First-principles data

formula & symmetry & system & theory & remark & mean radius of the first coordination shell around the antimony site [Å] \\
\hline
triclinic C$_4$H$_{12}$Sb$_{10}$S$_8$ & #2 & under an applied pressure of 2 GPa & HSE06+D3 & doubtful: the result may have an error that comes from the set-up or the analysis & 2.348 \\
C8H4Sb2 & P21/c & - & HSE06+D3 & - & 1.946 \\